First-principles data

At the r2SCAN+rVV10 level, monoclinic PdPtSe$_{4}$ (P2/m) shows a bare plasma frequency ω$_{pl}$ of 2.98 eV, an rms band velocity at the Fermi level of 4.64 ×10⁵ m/s, a ρ·λ of 27.7 ×10⁻¹⁶ Ω m², a smallest intraband plasma frequency of 2.59 eV, a highest plasma frequency ω$_{p}$ in any direction of 3.55 eV and a resistivity scaling figure of merit ρλ for the best axis of 20.8 ×10⁻¹⁶ Ω m². At the r2SCAN+U level, monoclinic CsRbPuBr$_{6}$ (Cc) shows a Pu 5f-band center vs. VBM (occupied states) of -1.68 eV, an occupation n_4p per Br atom of 5.4 and a Br 4p-band center vs. VBM (occupied states) of -1.20 eV.